Calculated properties

Formula; Space group; Case; Theory; Remark; Theoretical band gap E_g [eV]
Bi1 O6 Pb2 Sc1; Amm2, No. 38; lattice fixed to that of ScPb2NbO6; HSE06; -; 0.92
S7 Se1 W4; Cm, No. 8; -; PBE; -; 0.86
NbWGe2Si2; Cm; +2% biaxial strain in the (001) plane; PBEsol; -; 0.00
Mo1 Se1 Te1; P3m1, No. 156; (0001) biaxial strain, ε_∥ = +1.5%, ε_⊥ = 0; rev-vdW-DF2; doubtful: the gap is so narrow that the bands may be crossed or inverted; 0.02